DFT results

r²SCAN gives the polar o-phase of ZrO2 (Pca2₁) ((101)-oriented layer strained biaxially by +1%, whole-crystal polarization flip where former spacer layers turn polar and former polar layers turn into spacers) (remark: not checked against measurements) a spontaneous polarization P_s (half the switched charge along c) of 48.7 μC/cm2.
GGA-PBEsol gives wurtzite AlN co-doped with Ga (16.7% of cation sites) and Gd (16.7% of cation sites) (zero stress, single Al32Ga8Gd8N48 SQS, homogeneous polarization switching via the nonpolar h-BN-like phase) a spontaneous polarization P_s (half the switched charge along c) of 120.5 μC/cm2.
r²SCAN predicts that polar orthorhombic (Pca21) HfO2 with Y on 12.5% of the cation sites and compensating vacancies on 3.12% of the O sites, with the dopants clustered on neighbouring sites (stress-free, Hf28Y4O62 cell, uniform polarization reversal through the tetragonal structure) has a spontaneous polarization P_s (half the switched charge along c) of 39.9 μC/cm2.